First-principles data

PBEsol+D3(BJ) predicts that a 2D sheet of 2H-SnS<sub>2</sub> (space group P-3m1) (4-layer) has an ionization potential (IP) of 6.43 eV. In experiments on SnS2 (P-3m1), the ionisation energy is 6.44 eV (single crystal, 300 K, slight surface contamination, possible band bending, XPS).